Computed values

Within r2SCAN meta-GGA, ScAlHf3MoN6 (No. 5) is found to have a ρ_calc of 10.10 g/cm^3, an energy relative to competing phases of 126 meV atom⁻¹, a cohesive energy per atom of 6.70 eV/atom and an electronic DOS g(EF) of 0.02 per eV per atom. Rh3In2Al (No. 65) was studied in r²SCAN+rVV10, where its ρ_calc equals 10.23 g/cm^3, its cohesive energy per atom equals 5.11 eV/atom and its electronic DOS g(EF) equals 0.457 per eV per atom. Within r2SCAN meta-GGA, W17InAs2 (No. 123) is found to have a ρ_calc of 16.94 g/cm^3, an energy relative to competing phases of 75 meV atom⁻¹, a cohesive energy per atom of 7.15 eV/atom and an electronic DOS g(EF) of 0.42 per eV per atom. Within r²SCAN+rVV10, CuIn2Al2F15 (No. 14) is found to have a ρ_calc of 4.40 g/cm^3, an energy relative to competing phases of 15 meV atom⁻¹ and a cohesive energy per atom of 4.53 eV/atom. In experiments on BiOBr (P4/nmm), the density is 8.11 g/cm³ (tetragonal). tetragonal bismuth oxybromide (No. 129) was studied in r²SCAN+rVV10, where its ρ_calc equals 8.08 g/cm^3, its energy relative to competing phases equals -90 meV atom⁻¹ and its cohesive energy per atom equals 3.59 eV/atom. Within r2SCAN meta-GGA, Sr4Sb6O19 (No. 141) is found to have a ρ_calc of 5.43 g/cm^3, an energy relative to competing phases of 71 meV atom⁻¹ and a cohesive energy per atom of 4.74 eV/atom. Within r2SCAN meta-GGA, Sc2HfN3 (No. 164) is found to have a ρ_calc of 7.51 g/cm^3, an energy relative to competing phases of 45 meV atom⁻¹, a cohesive energy per atom of 6.91 eV/atom and an electronic DOS g(EF) of 0.16 per eV per atom. Experiment gives FeGe2 (I4/mcm) a density of 7.7 g/cm³ (tetragonal). iron digermanide (No. 140) was studied in r2SCAN meta-GGA, where its ρ_calc equals 7.77 g/cm^3, its energy relative to competing phases equals 130 meV atom⁻¹, its cohesive energy per atom equals 4.05 eV/atom and its electronic DOS g(EF) equals 0.15 per eV per atom.